Simulation summary

r2SCAN predicts that an O atom (bonded to 1 In, 1 Ga and 1 Zn; 3.59 Å from the defect) at an O vacancy (charge +2; the missing O was bonded to 1 In, 1 Ga and 1 Zn; nearest metals In at 2.1 Å, Zn at 2.3 Å, Ga at 2.6 Å, Ga at 3.7 Å and Ga at 3.9 Å) in amorphous indium gallium zinc oxide with an atomic ratio of In:Ga:Zn = 1:2:1 (remark: such values missed their lab check; a learned potential made the glass) has a ¹⁷O quadrupole coupling constant (C_Q) of 5.85 MHz and an EFG asymmetry parameter η of 0.10.